DFT results

With MS-PBEl, we obtain for the (311) fluorite PaO2 surface (8.1-Å-thick slab) an electron work function of 2.74 eV.